| formula | symmetry | theory | result |
|---|---|---|---|
| PbSb2O6-type SrSb₂O₆ | - | r²SCAN | shortest Sb–O bond length 1.99 angstrom; shortest Sr–O bond length 2.55 angstrom |
| Ti₅TaC₆ | No. 12 | r²SCAN | shortest Ti–C bond length 2.16 angstrom; shortest Ta–C bond length 2.18 angstrom |
| ordered Ba₀.₂₅Sr₀.₇₅TiO₃ | No. 107 | r²SCAN | shortest Ti–O bond length 1.86 angstrom; shortest Sr–O bond length 2.71 angstrom; shortest Ba–O bond length 2.77 angstrom |
| Ba₂RhZn | No. 194 | r2SCAN+rVV10 | shortest Rh–Zn bond length 2.56 angstrom; shortest Ba–Rh bond length 3.31 angstrom |
| MnV₂Br₆ | No. 12 | r2SCAN+U+rVV10 | shortest V–Br bond length 2.65 angstrom; shortest Mn–Br bond length 2.68 angstrom |
| B3 BeTe | - | r²SCAN | shortest Be–Te bond length 2.45 angstrom |
| Ge3Se4 | C2/m | r²SCAN | shortest Ge–Se bond length 2.59 angstrom |
| Sr3WO6 | C2/m | r²SCAN | shortest W–O bond length 1.93 angstrom; shortest Sr–O bond length 2.41 angstrom |